Q: What does r²SCAN+rVV10//rev-vdW-DF2 give for dissociation of adsorbed cyclo[CH(O)CHCHCHCH] into cyclo[CCHCH(O)CHCH]* and H* on Mo(321) (remark: not checked against measurements)?
A: The reaction energy relative to isolated adsorbed species, without coadsorbate interactions is -0.18 eV.

Q: What does RPBE//rev-vdW-DF2 give for the reaction WO(Cp)* → WO* + (Cp)* on W(110) (remark: this method puts whole depositions too far uphill)?
A: The reaction energy relative to isolated adsorbed species, without coadsorbate interactions is 0.76 eV.